DFT results

When an O atom (bonded to 1 In, 1 Ga and 1 Zn; 2.74 Å from the defect) at an O vacancy holding one H (charge -1; as H on metal; the missing O was bonded to 2 In and 1 Zn; nearest metals In at 2.0 Å, In at 2.1 Å, Zn at 2.4 Å, Ga at 2.8 Å and Ga at 2.9 Å) in amorphous InGaZnO4 is calculated with LAK on r2SCAN geometries (remark: such values missed their lab check; a learned potential made the glass; metals trap two of the electrons, and in HSE06 such forms are almost never as stable as charge +1), the oxygen-17 quadrupolar coupling C_Q is 3.58 MHz.